Calculated properties

| Formula | Space group | System | Method | Result |
|---|---|---|---|---|
| HfWO5 | Pmn21, #31 | (010) plane strained biaxially by +2%, remaining dimensions unchanged | RPBE | calculated smallest direct gap 0.957 eV |
| Ta5MoC3N3 | P3m1, #156 | uniaxial strain ∥ [11-20]: +1% | revPBE | average DOS within approximately ±0.4 eV of the Fermi level 0.355 states/eV per atom |
| aluminium nitride | F-43m, #216 | - | r2SCAN | electron effective mass m* 0.37 m₀ |
| GeHf3C3Sn | P3m1, #156 | under 6 GPa | PBE | calculated band gap Eg 0.00 eV |
| Li4OI2 | - | nanosheet, in-plane εxx = εyy = +0.75% | HSE06 | calculated smallest direct gap 5.620 eV |
| HfSeTe | - | nanosheet, in-plane εxx = εyy = +2.4% | PBE | energy difference ΔE with respect to the unstrained lattice 8.236 meV atom⁻¹; average in-plane stress (tensile positive) 1.404 N/m |
| CdZnS2 | P3m1, #156 | uniaxial strain ∥ [0001]: -1% | PBEsol | mean ε_trans 0.317 % |
| PbSi4C5 | R3m, #160 | (0001) biaxial strain, ε = +2.4% | PBE | electron effective mass m* 0.31 m₀ |